* pristine monoclinic HfO2(001), F atom (in C5HF6O2; bonded to C; F-C 1.35 Å; one of 3 alike) of reacted hexafluoroacetylacetone (enol) (split into C5HF6O2 (on Hf and O) and H (on O)), θ = 0.95 nm⁻²: PBEsol ΔSCF on r²SCAN+rVV10 geometries (remark: not checked against measurements; the surface is metastable, as it has a lower form; other products may be lower) core-level F 1s binding-energy shift (relative to F bonded to C in gaseous Hhfac, a mean over 3 such atoms) -1.84 eV